First-principles data

Q: What does ωB97M-V/SMD//B3LYP-D4 with no outer waters give for [Te(C6H4O2)(OH)2] in water (seesaw, singlet, ligand bound by 2 phenolic O; ligand, in any protonation state: catecholate)?
A: The lowest Wiberg bond order from Te to the ligand's phenolic O is 0.50, the highest Wiberg bond order from Te to the ligand's phenolic O is 0.66, the smallest Wiberg bond order among the Te–OH bonds is 0.66 and the maximum Te–OH Wiberg bond index is 0.74.